formula; symmetry; system; functional; remark; result
amorphous In-Ga-O with In:Ga = 1:2; -; "15 O atoms (those within 4 Å of the defect) at an O vacancy holding one H (charge -1; as H on metal; the missing O was bonded to 1 In and 3 Ga; nearest metals Ga at 1.7 Å, Ga at 1.9 Å, Ga at 2.2 Å, In at 2.5 Å and Ga at 3.4 Å)"; r2SCAN meta-GGA; "not checked against measurements; a learned potential made the glass; it may ionize in a larger cell; metals trap two of the electrons, and in HSE06 such forms are almost never as stable as charge +1; without the cell's charged background, about 0.2 eV higher per unit of positive charge"; mean initial-state ΔEB(O 1s) relative to the same atoms with no defect 0.01 eV
monoclinic HfO2; P21/c; In substituting for Hf adjacent to Nb substituting for Hf, charge +1, spin 1/2, about C1 symmetry, nucleus: Hf with 7 O at 2.04 to 2.23 Å, 2.23 Å from the atom with the most spin; DD-PBE0 on HSE06 geometries; the isotropic part lacks core polarization; "isotropic hyperfine coupling constant of ¹⁷⁷Hf -14.2 MHz; ¹⁷⁷Hf anisotropic hyperfine parameter b (A∥ = a + 2b) -0.68 MHz"
InAl3P4; P-43m; Re substituting for Al, ordered alloy, chemical potentials referenced to the elemental phases; r2SCAN with HSE06 band edges; not checked against measurements; "defect formation energy E^f for a mid-gap Fermi level 3.38 eV; q minimizing the formation energy E_f(q) at EF = Eg/2 above the VBM 0.00 e"
intermediate in the aqueous cleavage of the Si-C bond of Si(CH3)(OH)2-CH3 (a cluster model of a low-k organosilicate) by acid hydrolysis with H3O⁺; -; "3 further explicit waters, etchant at 1 mol/L, dissociative path; at this point: with the bond broken and nothing in its place"; ωB97M-V/SMD//B3LYP-D4; -; "partial charge on the central Si from IAO population analysis 1.84 e; partial charge on the leaving carbon from intrinsic atomic orbital analysis -0.69 e"
O interstitial near the SiO2/4H-SiC(11-20) interface; -; depth 7.4 Å in 4H-SiC (interface 2), coordination 1C+2Si for q = +2, 4Si for q = -2; HISS; "one site in one model; a metastable level in HSE06; its depth differs with its charge; the same calculation in HSE06 missed its lab check"; E(-1/-2) − EV in terms of the 4H-SiC valence band edge 1.87 eV
clean silver (111) surface; -; ordered monolayer of the phosphonic acid C12H11O3P (R-PO(OH)2 → RPO3H* + ½ H2, R = biphenyl-4-yl), molecules packed at 3.47 per nm², 1 to a cell; r2SCAN+rVV10 on rev-vdW-DF2 geometries; "this kind of calculation missed its lab check; such changes were mostly too negative"; work function change upon coating -0.60 eV
monoclinic As2Se3; -; Sr substituting for As, Wyckoff position 4e, coordinated by 3 Se at 2.42 Å on average; r2SCAN+rVV10 with HSE06 band edges; this method missed its lab check on levels; "no-phonon line energy for electron trapping by the defect in charge state 0 1.41 eV; lattice relaxation energy for electron capture by the 0 charge state 0.71 eV; avg. phonon energy (e⁻ capture at q = 0) 14 meV; lower limit on the Huang–Rhys factor for electron capture by a center of charge 0 52.2; classical barrier for electron capture by multiphonon emission at a center of charge 0 0.17 eV; PL FWHM (300 K, electron capture, initial charge 0) 0.46 eV"
(0001) surface of α-quartz SiO2 with 9.7 geminal silanols per nm², after 9.7 OH/nm² have been substituted by Cl; -; one impact of a neutral 25 eV Ar atom, vertical incidence, aimed 0.1 Å from the highest Si, line passing 1.31 Å from an Cl at z = +1.5 Å and 0.10 Å from an Si at z = 0 (z up from the top), slab 0 K, depth below the host's top atom, negative above; r2SCAN molecular dynamics; one trajectory, not a mean; "instantaneous penetration depth of the projectile at 36.6 fs -1.79 Å; instantaneous penetration depth of the projectile at 50.6 fs -1.49 Å; instantaneous penetration depth of the projectile at 65.7 fs -1.58 Å; instantaneous penetration depth of the projectile at 83.2 fs -1.97 Å; instantaneous penetration depth of the projectile at 101.2 fs -2.53 Å"
gaseous Ni(C2H4)(CO)2; -; name: dicarbonyl(ethylene)nickel; binary-encounter-Bethe (BEB) theory on G0W0 levels//ωB97X-D3(BJ); not checked against measurements; "total electron-impact ionization cross section at 10 eV 0.432 Å²; total electron-impact ionization cross section at 12 eV 1.04 Å²; total electron-impact ionization cross section at 15 eV 2.08 Å²; total electron-impact ionization cross section at 20 eV 4.78 Å²; total electron-impact ionization cross section at 30 eV 9.43 Å²; total electron-impact ionization cross section at 50 eV 13.8 Å²"
θ-phase TaN(0001) with one monolayer of NH occupying the lattice sites of the next N layer; -; reaction N-H* + InMe3 → N-InMe2* + CH4 (first ligand exchange), periodic surface cell, 0.89 nm²; r2SCAN+rVV10; "a structure isn't fully relaxed; its electronic state is in doubt"; "change in activation energy on including ZPE, with the adsorbed state as the initial state -0.14 eV; ZPE contribution to the saddle-point energy relative to the separated reactants -0.11 eV"
an O vacancy in amorphous Sn-Zn oxide (Sn:Zn = 1:2); -; 24 sampled sites that can trap electrons, Fermi level at the conduction band minimum; HSE06 hybrid DFT; "a learned potential made the glass; not checked against measurements"; "proportion of sites with a stable charge of 0 58 %; proportion of sites with a stable charge of +2 42 %"
Al-substituted polar orthorhombic Hf0.25Zr0.75O2 with Al on 6.25% of cation sites and 1.56% of the O sites vacant to compensate it; -; fully relaxed (zero stress), one Zr23Hf7Al2O63 SQS realization, single ferroelectric domain, Voigt axes 1 ∥ long lattice vector and 3 ∥ P counted from fluorite; r2SCAN meta-GGA; "not checked against measurements; functionals disagree widely"; "d33 piezoelectric coefficient -1.1 pm/V; effective piezoelectric coefficient d33,f of a clamped film along c -2.99 pm/V"
In-Ga-Zn oxide (amorphous, 1:1:2 metal atomic ratio); -; "O atom (neighbours Zn at 1.83 Å (which has 3 O), Ga at 1.86 Å (4 O), Ga at 1.91 Å (4 O); 3.4 Å from the defect) at an O vacancy (charge +2; the missing O was bonded to 2 In and 2 Zn; nearest metals Zn at 1.8 Å, In at 2.3 Å, In at 2.3 Å, Zn at 2.8 Å and Ga at 3.3 Å)"; r2SCAN meta-GGA; "such values missed their lab check; a learned potential made the glass"; "C_Q(¹⁷O) 3.08 MHz; quadrupole asymmetry parameter η 0.43"
fully passivated Ge(100)-2×1 with one SH on each dimer atom along one side of the row and one H on each along the other; -; loss peak (mostly the Ge-H stretch of GeH bonded to three Ge) in the infrared difference spectrum (after less before, reacting groups only, field normal to the surface, 20 cm-1 line width) of the step S-H* + MoO2Cl2 → S-MoO2Cl* + HCl, supercell cross-section 1.3 nm²; r2SCAN+rVV10; "not checked against measurements; the product may have lower forms"; loss of infrared intensity per cell, expressed as that of a single line of equal height 14 km/mol
initially bare TiN(100), after adsorbing 2.8 S per nm²; -; removal of one surface atom as TiS(g), 0.71 nm² cell; RPBE//r2SCAN+rVV10; "not checked against measurements; a rebuilt layer, which a real surface needn't reach; an upper bound"; energy required for removal at the least strongly held site found, any ligands being taken from the surface 6.06 eV
tetragonal SrTiO3; -; Mo substituting for Ti, spin state with total moment 1 μB for defect charge +1 and 2 μB for defect charge 0; HISS; "depends on the cell's size; may include a distortion of the host itself; this method missed its lab check"; "(0/+) CTL above the VBM 3.10 eV; (0/+) CTL below the CBM 0.96 eV"
first saddle point on the reaction path for Ge–Si bond rupture by HF in water-solvated Ge(SiH3)(OH)2-SiH3 (cluster model for SiGe); -; "2 further explicit waters, etchant at 1 mol/L, direct path with no adduct; at this point: Ge-F forms, Ge-Si breaks and 2 H transfers"; ωB97M-V/SMD//B3LYP-D4; -; "WBI of the Ge–Si bond to the leaving group 0.07; partial charge on the central Ge from IAO population analysis 1.34 e; partial charge on the leaving silicon from intrinsic atomic orbital analysis -0.27 e; Wiberg index of the developing Ge···F bond 0.57"
O-precovered Rh(111) (9.9 × 10¹⁴ O cm⁻²): O2* → 2 O*; -; cell cross-section 1.01 nm^2; optB88-vdW//rev-vdW-DF2; "not checked against measurements; the layer rearranges into a higher form than its reference, and a lower one may exist; the search may have missed a lower arrangement of the layer"; reaction energy at infinite separation of the adsorbed species -1.55 eV
CH3OH* → CH2OH* + H* on Ru(10-15) with 2.2 trimethylenemethane units per nm² preadsorbed; -; 1.35 nm² cell, tmm: trimethylenemethane; optB88-vdW//rev-vdW-DF2; "the same calculation in rev-vdW-DF2 missed its lab check on clean surfaces' barriers; the layer has a lower arrangement that the search missed; the barrier may be far too high, as the path may not begin at the reactant's lowest pose; counts from the reactant's rearranged layer; the top may be too high, as its layer is in a higher form than the reactant's; the search may have missed a lower arrangement of the layer; any barrier to entering the layer is left out"; ETS − E(gas-phase reactant) -0.14 eV
La/Ta co-substituted Pca2₁ Hf0.5Zr0.5O2 (La on 6.25% of cation sites, Ta on 6.25% of cation sites); -; 0% biaxially strained (001) film, disorder represented by a single Hf14Zr14La2Ta2O64 SQS, concerted polarization flip via Pbcm as the oxygens pass between cations from one side of their plane to the other; HSE06 on r2SCAN+rVV10 geometries; not checked against measurements; energy barrier to polarisation reversal, ΔEb 170.6 meV per formula unit
HfZrO4; Pc; C substituting for O adjacent to W substituting for Hf, polar orthorhombic phase, Hf and Zr in alternate (001) planes, charge -1, spin 1/2, on the O site with 1 Hf and 2 Zr at a mean 2.11 Å, about C1 symmetry, nucleus: Zr with 6 O at 2.05 to 2.25 Å and 1 C at 2.22 Å, 3.17 Å from the atom with the most spin; DD-PBE0 on HSE06 geometries; -; N↑ − N↓ in the atom's Voronoi cell 0.009 electrons
a (001) superlattice of perovskite SrZrO3 and BaZrO3; -; 1 and 1 cation planes in turn, stress-free, space group P21/m, pseudocubic axes a ≤ b, single domain at 0 K and fixed strain; DFT (PBEsol); not checked against measurements; "relative permittivity perpendicular to the layers, evaluated between ±1 MV/cm 45.0; out-of-plane ΔP at E = 1 MV/cm 3.90 μC/cm2; out-of-plane ESD at 1 MV/cm 1.94 J/cm³"
amorphous Ga-Zn-O with Ga:Zn = 1:2; -; "O atom (bonded to 1 Ga and 2 Zn; 1.60 Å from the defect) at interstitial H (charge +1; as a hydroxyl; nearest metals Zn at 2.2 Å, Ga at 2.5 Å, Zn at 2.5 Å, Zn at 2.9 Å and Ga at 3.0 Å)"; r2SCAN meta-GGA; "not checked against measurements; a learned potential made the glass; without the cell's charged background, about 0.2 eV higher per unit of positive charge; with the core hole its sign may differ"; "initial-state chemical shift of the O 1s binding energy from its mean in the defect-free film -0.05 eV; initial-state chemical shift of the O 1s XPS binding energy from the same atom's defect-free value 0.51 eV"
(0001)-oriented β-Si3N4 with 6.0 F per nm² and 6.0 NH per nm²; -; Hf atom (bonded to 4 Cl, and to F of the surface) of intact adsorbed HfCl4, coverage 0.67 × 10¹⁴ cm⁻²; HSE06 ΔSCF on r2SCAN+rVV10 geometries; "its lab check passed, but had no case like this; its calibration, in a metal, may not carry over; less sure for a transition metal in a compound"; Hf 4f7/2 core ionization energy (relative to the vacuum level of the surface with no adsorbate, calibrated using one experimental peak) 23.16 eV
reaction HCl* → Cl* + H* on Si-terminated NbSi2(10-12) precovered with 5.2 Cl per nm²; -; cell cross-section 1.53 nm^2; RPBE//rev-vdW-DF2; the clean surface's value is doubtful; change in apparent activation energy relative to the clean surface, both measured from the gas phase 0.29 eV
amorphous InGaZnO4 (cooled at 3 K/ps); -; "Zn atom (bonded to 4 O; 3.59 Å from the defect) at an O vacancy holding one H (charge +1; as H on metal; the missing O was bonded to 1 In, 1 Ga and 1 Zn; nearest metals Zn at 1.8 Å, In at 2.0 Å, Ga at 2.5 Å, Ga at 3.3 Å and In at 3.7 Å)"; HSE06 on r2SCAN geometries; "such values missed their lab check; a learned potential made the glass"; ⁶⁷Zn quadrupole coupling C_Q (eQV_zz/h) 22.7 MHz
3C-SiC; F-43m; interstitial N, neutral, 1 unpaired electron; HSE06 (partly with r2SCAN force constants) + T-matrix; "not checked against measurements; leaves out scattering by the defect's spin or reorientation; from a small supercell, whose images affect the defect strongly"; lowest resonant phonon-scattering frequency, sharp or broad, from the scattering phase shifts 4.7 THz
gaseous Mg(EtCp)2; -; name: bis(ethylcyclopentadienyl)magnesium; binary-encounter-Bethe (BEB) theory on Hartree-Fock orbitals with an ωB97M-V threshold; this method missed its lab check; maximum total electron-impact ionization cross section 34.3 Å²
the reaction SiH3N(CH3)2* → SiH2N(CH3)2* + H* on Si-terminated tetragonal MoSi2(112) precovered with 16.9 Si per nm²; -; 1.24 nm² cell; optB88-vdW//rev-vdW-DF2; "the same calculation in rev-vdW-DF2 missed its lab check on clean surfaces' barriers; the layer has a lower arrangement that the search missed; the surface itself rearranges; the layer rearranges into a lower form than its reference; it binds differently on the clean surface"; change in apparent activation energy relative to the clean surface, both measured from the gas phase 0.59 eV
reaction of adsorbed CH3OH with adsorbed Br to give adsorbed CH3O and adsorbed HBr on Mo(321) pre-covered with 6.3 Br atoms per nm²; -; cell cross-section 1.11 nm^2; r2SCAN+rVV10//rev-vdW-DF2; the same calculation in rev-vdW-DF2 missed its lab check on clean surfaces' barriers; "ETS − EIS, with the reactants adsorbed separately as the initial state 0.86 eV; reverse Ea relative to isolated adsorbed products 0.05 eV"
(010)-oriented β-Ga2O3 with a hydroxylated surface (terminal OH: 5.8 × 10¹⁴ cm⁻², bridging OH: 5.8 × 10¹⁴ cm⁻²); -; "C atom (in C4H13N2OSn; bonded to 3 H and N; one of 4 alike) of the adsorbed product of the step O-Sn(NMe2)3* + H2O → O-Sn(NMe2)2(OH)* + HNMe2 (earlier: Sn(NMe2)4 binds at O-H and loses NMe2 as HNMe2), coverage 0.73 × 10¹⁴ cm⁻²"; r2SCAN ΔSCF on r2SCAN+rVV10 geometries; "its lab check passed, but had no case like this; the product may have lower forms"; C 1s core ionization energy (relative to the vacuum level of the surface with no adsorbate, calibrated using one experimental peak) 290.84 eV
added sulfur atom in amorphous Ta36Si14N50; -; single supercell, lowest-energy position, d(Ta) = 2.43, 2.48, 2.50, 2.64 Å; r2SCAN meta-GGA; "a most stable site has a host atom moved to another place, and a lower one may have been missed; a learned potential made the glass"; "Bader atomic charge q(S) -1.06 e; approximate partial molar volume of sulfur (per atom) 15.2 Å3; largest displacement of any host atom (here N) 2.70 Å"